Calculated properties

Within r²SCAN, ZnPt₉Sb₂ in P4/mmm, no. 123 is found to have a bare conduction-electron plasma energy Ep of 2.33 eV, a minimum Drude plasma frequency over polarization directions of 1.99 eV, an energy of the lowest-lying plasmon of 22.29 eV, a total solar absorptance of an opaque surface of 42 %, a light transmittance τv of a 10 nm layer of 10 % and a hyperbolic bandwidth of 0.00 eV. C₁₁H₈BrNO₃ in P1̄, no. 2 was studied in r2SCAN+rVV10 shifted to the HSE06 gap, where its refractive index in the long-wavelength limit equals 1.94, its high-frequency dielectric constant ε∞ equals 3.77, its n(589 nm) equals 2.15, its long-wavelength Δn equals 0.877, its birefringence Δn at 589 nm equals 1.283 and its direct absorption edge (α = 1 μm⁻¹) equals 2.60 eV. Au₂Ba₆NS in P2₁/c, no. 14 was studied in r2SCAN+rVV10, where its ρλ figure of merit along the worst transport axis equals 54.3 ×10⁻¹⁶ Ω m². Within r2SCAN+rVV10, K2CeSc2S6 in C2/m is found to have a 3p orbital population per K atom (occupied states) of 6.0, a centre of gravity of the occupied K 3p states with respect to the top of the valence band of -12.73 eV, a 5d orbital population per Ce atom (occupied states) of 2.2, a 4f orbital population per Ce atom (occupied states) of 1.0, a centre of gravity of the occupied Ce 4f states with respect to the top of the valence band of -0.62 eV and a 3d orbital population per Sc atom (occupied states) of 1.6.